Computed values

Task: estimate the r2SCAN-D4/SMD//B3LYP-D4 result for neutral hydrolysis of the Si–O bond in the Ti silicate model cluster Si(OH)₃-OTi(OH)₃ in water (in neat water with 3 additional explicit waters, associative route) (remark: this method missed its lab check; includes the metal's uptake of water; the metal may hold too few waters; forms with a further bridge, which can be much lower, were left out).
Answer: complexation free energy at 25 °C (reactant complex minus separated reactants) -7.5 kJ/mol, ΔG_IM relative to the sum of the isolated reactants (adduct intermediate, T = 25 °C) 53.8 kJ/mol and Gibbs energy ΔG of the post-reactive complex relative to the reactants at infinite separation (25 °C) 13.4 kJ/mol

Task: estimate the r2SCAN result for a Zn atom (bonded to 4 O; 3.75 Å from the defect) at an O vacancy holding one H (charge +1; as H on metal; the missing O was bonded to 2 Ga and 2 Zn; nearest metals Ga at 1.9 Å, Zn at 2.1 Å, Zn at 2.5 Å, Ga at 3.0 Å and Zn at 3.1 Å) in amorphous 1:3:6 indium-gallium-zinc oxide (remark: such values missed their lab check; a learned potential made the glass).
Answer: C_Q (e²qQ/h) of ⁶⁷Zn 25.7 MHz and quadrupolar asymmetry 0.52

Task: estimate the LC-ωPBE-D3(BJ)/SMD//B3LYP-D4 result for the aqueous cleavage of the Si-O bond of Si(OSiH3)2(CH3)-OSiH3 (a cluster model of a low-k organosilicate) by water (helped by HF) (3 further explicit waters, etchant at 1 mol/L, direct path with no adduct) (remark: this method missed its lab check).
Answer: complexation free energy at 25 °C (reactant complex minus separated reactants) 33.6 kJ/mol, ΔG_TS vs. isolated reactants (Si–O formation + Si–O scission + 5 H transfers, T = 25 °C) 100.6 kJ/mol and Gibbs energy ΔG of the post-reactive complex relative to the reactants at infinite separation (25 °C) 38.5 kJ/mol

Task: estimate the r2SCAN+rVV10 result for a metal–ferroelectric–metal stack (P4mm BaTiO₃ (001) film, NiAl (001) electrodes with Ni termination, short-circuited) (17 cation planes thick, ending in BaO, CsCl-type NiAl strained to fit the film, abrupt single-domain model, at the interface that the polarization points away from) (remark: not checked against measurements).
Answer: vertical distance between the outermost film cations and the electrode's surface plane 2.42 Å, out-of-plane buckling of the electrode's atomic layer adjacent to the film 0.38 Å, QTAIM charge per unit area on the closer half of the electrode 0.86 e/nm², average net charge on the film's outermost oxygen atoms from Bader analysis -1.29 e and maximum height of the film's O atoms above its outermost cation plane 0.28 Å

Q: What does r2SCAN+rVV10 on rescaled PBEsol geometries give for a large monolayer island on the (100) surface of Cu [Fm3̄m, #225] (0 K equilibrium island shape based on [010]- and [011]-oriented steps, unreconstructed) (remark: this method missed its lab check)?
A: The maximum-to-minimum width ratio of the island is 1.30, the island perimeter fraction of [010]-oriented steps is 12 % and the island perimeter fraction of [011]-oriented steps is 88 %.

Task: estimate the PBEsol + Boltzmann transport with electron-phonon scattering result for PbCa [P4/mmm, #123] (remark: the same calculation in r2SCAN missed its lab check on Hall coefficients for a constant mean free path; the lattice has imaginary phonons at 295 K in one or more functionals; so anisotropic that a polycrystal's value can lie far from the mean; the phonons aren't converged).
Answer: low-field ordinary Hall constant at 295 K for a field applied along the a direction (positive if hole-like) 0.430 ×10⁻¹⁰ m³/C, low-field ordinary R_H (295 K, H ∥ c) -0.528 ×10⁻¹⁰ m³/C, direction-averaged initial slope dρ_H/dB of the ordinary Hall resistivity at 295 K (negative if electron-like) 0.111 ×10⁻¹⁰ m³/C and 295 K Hall mobility calculated from directional means (phonon scattering only) 0.69 cm²/(V s)

Task: estimate the r2SCAN+rVV10//rev-vdW-DF2 result for the reaction Al(CH3)2(Cp)* → Al(CH3)2* + (Cp)* on Al/Sc-terminated Al3Sc(111) (remark: this method puts whole depositions too far uphill).
Answer: reaction energy for separately adsorbed reactants and products -1.04 eV

Task: estimate the PBE0-D3(BJ)/SMD//B3LYP-D4 result for the aqueous cleavage of the In-N bond of InCl2(H2O)-NH2 (a cluster model of InN) by HBr (3 further explicit waters, etchant at 1 mol/L, its parts already together, a path on which the metal first binds the new group) (remark: this method missed its lab check; the vibrations don't confirm a saddle; includes the metal's uptake of water; the metal may hold too few waters).
Answer: activation free energy from the separated reactants to the first transition state (In–Br bond formation) at 25 °C -22.8 kJ/mol